First-principles data

Crystal; Space group; Case; Theory; Remark; Result
tetragonal Ti2C; I41/amd; -; r²SCAN; -; near-Fermi-level density of states (DOS, window half-width ≈ 0.4 eV) 0.482 states/eV per atom
monoclinic Be2MgZnGe4N8; Pm; -; vdW-DF2; -; me* 0.24 m₀
InGa5P6; P2; neutral P vacancy (next to 3 Ga and 1 In), 24-atom cell; r²SCAN; -; "average displacement of first-nearest-neighbor atoms away from the defect site -0.119 Å; largest host-atom relaxation distance 0.786 Å"
monoclinic Ca2N2S; C2/c; -; r²SCAN; -; enthalpy of formation -1.30 eV/atom
TiRu3Al2; P4/mmm; neutral Ru vacancy (next to 8 Al), 24-atom cell; optB86b-vdW; doubtful; near-Fermi-level density of states (DOS, window half-width ≈ 0.4 eV) 0.588 states/eV per atom
PtCoGe; P3m1; (11-20) surface, 8.1 Å film; GGA-PBEsol; -; "nearest-neighbor distance averaged over all atoms 2.394 Å; film thickness measured between the outermost atomic centers 6.969 Å; shortest nearest-neighbor distance 2.312 Å"
orthorhombic MgCd2SSe2; Cmc21; (010) surface plane, 7.3 Å thick; HISS; -; theoretical minimum direct band gap 3.171 eV
hexagonal Sc3Pd2In3; P-62m; -; PET-MAD-S 1.6 (machine-learned potential); -; lowest zone-center optical phonon frequency (negative if imaginary) 71.47 1/cm
LuSeO3F; P21/m; (010) surface, 3.4 Å film; r2SCAN+D4; -; IP 6.64 eV
Ru6Al5P; C2/m; Zn substituting for Al (site 2 of 3), 1 in 10; r²SCAN; -; ΔE_sub 1.76 eV
γ-K2CO3; -; Va_O× (site 3 of 3), calculated in a cell of 24 atoms; r²SCAN; -; "average displacement of first-nearest-neighbor atoms away from the defect site -0.182 Å; largest host-atom relaxation distance 0.210 Å"
rhombohedral Ca3Mg7Zn2; R-3m; Ag_Zn, site fraction 1/8; r²SCAN; -; "cell parameter a 6.115 Å; lattice parameter c 28.27 Å; avg. dopant–NN distance (6 neighbors) 2.810 Å; relative change in mean atomic volume 0.181 %"
monoclinic SrW2O6; C2/m; Va_W×, 27-atom supercell, referenced to the pure elements; HSE; doubtful; formation energy E_f 0.21 eV
Hf3Se2Te4; P3m1; neutral Se vacancy (site 1 of 2), 36-atom cell, from the pure elements; PET-MAD-S 1.6 (machine-learned potential); doubtful: it includes the strain energy of another functional's geometry; formation energy E_f 4.29 eV
monoclinic Ni4AgCu4Sn3; Cm; Ga_Sn (next to 2 Ag, 6 Cu and 4 Ni), site fraction 1/9; GGA-PBEsol; -; near-Fermi-level density of states (DOS, window half-width ≈ 0.4 eV) 0.499 states/eV per atom
PtAg2Cu3; Pmmm; (110) surface, 8.8 Å film; GGA-PBEsol; -; surface energy γ 1.30 J/m²